Computed values

[r2SCAN+rVV10] Li₂UI₆ (space group P-31c, trigonal): crystallographic density Dx = 5.18 g/cc